PBE+D3(BJ) run on Ga4TeSe3 (space group P2/m), sheet, 2 layers finished: calculated smallest direct gap = 1.314 eV